Computed values

Q: What does harmonic transition-state theory on r²SCAN+rVV10//rev-vdW-DF2 give for the reaction Ru(MeCp)2* + O* → Ru(MeCp)* + cyclo[C(CH3)(O)CHCHCHCH]* on Ru(0001) (remark: the same calculation in rev-vdW-DF2 missed its lab check on barriers; only an estimate, as no saddle converged)?
A: The log10 of the forward rate constant in s⁻¹ (200 °C, per site at unit coverages) is 1.3, the log10 of the forward rate constant in s⁻¹ (300 °C, per site at unit coverages) is 3.4, the log10 of the forward rate constant in s⁻¹ (400 °C, per site at unit coverages) is 4.8 and the log10 of the backward rate constant in s⁻¹ (300 °C, per site at unit coverages) is -4.0.

Q: What does RPBE on r²SCAN+rVV10 geometries give for a short-circuited CoAl(110)/wurtzite GaN(0001)/CoAl(110) capacitor (8 cation planes thick, CsCl-type CoAl strained to fit the film, abrupt single-domain model) (remark: the same calculation in HSE06 missed its lab check; sensitive to spin; in GaN, electron barriers came out too high and hole barriers too low)?
A: The electron barrier (interface that the polarization points away from) is 0.43 eV, the electron barrier (interface that the polarization points toward) is 1.21 eV, the hole barrier (interface that the polarization points away from) is 1.57 eV and the hole barrier (interface that the polarization points toward) is 0.79 eV.

Task: estimate the ωB97M-V/SMD//B3LYP-D4 result for the scission by aqueous OH⁻ of the Ti–N bond in a Ti(OH)3-NHTi(OH)3 cluster modeling the oxidized surface of titanium nitride (3 further explicit waters, etchant at 1 mol/L, hydrolysis) (remark: this method missed its lab check; includes the metal's uptake of water; the metal may hold too few waters; forms with a further bridge, which can be much lower, were left out).
Answer: electronic energy of the reactant complex relative to the separated reactants -159.5 kJ/mol, electronic energy of the transition state relative to the separated reactants (Ti-N breaks and H transfer) -119.6 kJ/mol and electronic energy of the product complex relative to the separated reactants -188.1 kJ/mol

Q: What does transition-state theory on HSE06-D3(BJ)//r²SCAN+rVV10 give for the reaction O-H* + HfCp2Me2 → O-Hf(C5H5)2Me* + CH4 (first ligand exchange) on α-cristobalite SiO2(101) surface with a single-silanol density of 4.9 nm⁻² (1.63 nm² cell) (remark: r2SCAN+rVV10 missed its lab check on barriers)?
A: The log10 of the rate constant of crossing the barrier in s⁻¹ (from the adsorbed state, 100 °C) is 7.3, the log10 of the rate constant of crossing the barrier in s⁻¹ (from the adsorbed state, 200 °C) is 8.3, the log10 of the rate constant of crossing the barrier in s⁻¹ (from the adsorbed state, 300 °C) is 8.9 and the log10 of the rate constant of crossing the barrier in s⁻¹ (from the adsorbed state, 400 °C) is 9.3.

Q: What does transition-state theory on r²SCAN+rVV10 give for the reaction O-H* + Hf(NMe2)4 → O-Hf(NMe2)3* + HNMe2 (Hf(NMe2)4 = tetrakis(dimethylamido)hafnium) on non-crystalline Ta2O5 with 4.7 surface OH groups per square nanometer (1.27 nm² cell, gas at 10 Pa) (remark: this method missed its lab check on sticking probabilities; an upper limit; no saddle was found; one patch of a glass that a learned potential made; the slab has a lower form; with estimated vibrations)?
A: The log10 of the net rate per site in s⁻¹, ignoring competing reactions (150 °C) is 4.1, the log10 of the net rate per site in s⁻¹, ignoring competing reactions (250 °C) is 4.1, the log10 of the net rate per site in s⁻¹, ignoring competing reactions (350 °C) is 4.0 and the log10 of the net rate per site in s⁻¹, ignoring competing reactions (450 °C) is 4.0.

Task: estimate the r2SCAN meta-GGA result for an In atom (bonded to 6 O at 2.12 to 2.29 Å) in a-InGaZnO4 (defect-free, quenched sample 4) (remark: such values missed their lab check, which had only other elements; a learned potential made the glass).
Answer: quadrupole coupling C_Q of ¹¹⁵In 131 MHz and field-gradient asymmetry η 0.63

Q: What does PBE0-D3(BJ) give for gaseous TaCl5(NCMe) (NCMe: acetonitrile)?
A: The dipole moment is 7.92 D, the HOMO energy is -8.14 eV, the theoretical HOMO-LUMO gap is 5.09 eV, the zero-point energy is 141.0 kJ/mol, the standard entropy at 298 K is 489 J/(mol K) and the harmonic wavenumber of the strongest infrared band is 357 cm-1.

Q: What does HSE06-D3//r²SCAN+rVV10 give for SiMe3(NMe2) adsorbed on bare Si0.5Ge0.5(100), with buckled dimers (p(2×2)) (coverage 0.82 per nm², intact) (remark: the same calculation in r2SCAN+rVV10 missed its lab check; one random arrangement of the alloy)?
A: The adsorption energy (negative if bound) is -1.80 eV.

Q: What does r²SCAN ΔSCF on r²SCAN+rVV10 geometries give for a Cl atom (bonded to Si of the surface) of reacted PCl3 (split into Cl2P (on Ni and Si) and Cl (on Si)) on bare NiSi(010), in the setting Pnma, whose b is the shortest axis (coverage 0.89 per nm²) (remark: not checked against measurements; the thin slab distorts; the surface is metastable, as it has a lower form; other products may be lower)?
A: The core-level Cl 2p3/2 binding-energy shift (relative to Cl bonded to P in gaseous PCl3, after adding the adsorbate-free surface's work function) is -3.02 eV, the initial-state part of the Cl 2p3/2 shift (relative to Cl bonded to P in gaseous PCl3, after adding the adsorbate-free surface's work function) is -0.71 eV and the final-state (screening) part of the Cl 2p3/2 shift (relative to Cl bonded to P in gaseous PCl3, after adding the adsorbate-free surface's work function) is -2.31 eV.

Q: What does HSE06 ΔSCF on r²SCAN+rVV10 geometries give for an N atom (bonded to 3 C; one of 2 alike) of intact adsorbed 1,3-dimethylimidazol-2-ylidene on monoclinic HfO2(-111) hydroxylated to 2.3 bridged and 2.3 terminal OH groups/nm² (coverage 0.76 per nm²) (remark: its lab check passed, but had no case like this)?
A: The core-level N 1s binding energy (from the vacuum level of the adsorbate-free surface, calibrated to one measured line) is 406.36 eV.

Task: estimate the r²SCAN+rVV10 result for the reaction CH3* → CH2* + H* (decomposition of an adsorbed fragment; the group's H moves to a surface Si atom that is two bonds from its site, and its C atom bonds to a surface Si atom that is bonded to its site) at the two atoms of one dimer (Si-CH3 and Si-H) on (001)-(2×1) surface of Si, clean away from the reaction site (2.36 nm² cell) (remark: a bare dimer is flat rather than buckled in some state).
Answer: zero-point correction to the activation barrier -0.19 eV

Task: estimate the r2SCAN meta-GGA result for strontium titanate (SrTiO3) (Pm-3m) (cubic perovskite structure, in shear on (001) along [110], other stresses relaxed) (remark: in r2SCAN the structure is unstable, or nearly so, even before it's strained).
Answer: strain energy (at 21% shear strain) 200.9 meV/atom, strain energy (at 24.5% shear strain) 272.1 meV/atom, strain energy (at 28% shear strain) 351.8 meV/atom, strain energy (at 31.5% shear strain) 437.2 meV/atom, strain energy (at 35% shear strain) 523.7 meV/atom and strain energy (at 38.5% shear strain) 608.2 meV/atom

Task: estimate the rev-vdW-DF2 result for the reaction cyclo[CH2CH2CHCHCH]* → CpH* + H* on Si-terminated tetragonal MoSi2(112) (remark: this method missed its lab check; the surface itself rearranges).
Answer: activation barrier from the adsorbed reactant 0.98 eV

Task: estimate the harmonic transition-state theory on optB88-vdW//rev-vdW-DF2 result for the reaction O2* → 2 O* on Rh(111) precovered with 1.3 (Cp) per nm² (1.57 nm² cell) (remark: the same calculation in rev-vdW-DF2 missed its lab check on clean surfaces' barriers).
Answer: log10 of the forward rate constant in s⁻¹ (200 °C) 12.6, log10 of the forward rate constant in s⁻¹ (300 °C) 12.7, log10 of the forward rate constant in s⁻¹ (400 °C) 12.7 and log10 of the backward rate constant in s⁻¹ (300 °C, per site at unit coverages) -9.6

Q: What does r2SCAN meta-GGA give for an O atom (bonded to 3 In and 1 Zn; 3.57 Å from the defect) at an O vacancy (charge 0; the missing O was bonded to 3 In; nearest metals In at 1.7 Å, In at 1.8 Å, In at 2.8 Å, In at 3.3 Å and In at 3.7 Å) in amorphous oxide of In and Zn in the atomic ratio 2:1 (remark: not checked against measurements; a learned potential made the glass; with the core hole its sign may differ)?
A: The initial-state O 1s binding-energy shift (relative to its element's mean in the defect-free film) is 0.26 eV and the initial-state O 1s binding-energy shift (relative to the same atom without the defect) is 0.01 eV.

Q: What does PBE0-D3(BJ)/SMD//B3LYP-D4 give for the aqueous cleavage of the Si-O bond of Si(CH3)(OH)2-OSiH3 (a cluster model of a low-k organosilicate) by HO2⁻ (keeping its O-O bond) (3 further explicit waters, etchant at 1 mol/L, associative path) (remark: this method missed its lab check)?
A: The Gibbs energy barrier at 25 °C (largest rise from the reactants or any minimum reached first) is 67.7 kJ/mol and the log10 of the Eyring rate per bond in s⁻¹ (25 °C, 1 mol/L of etchant) is 0.9.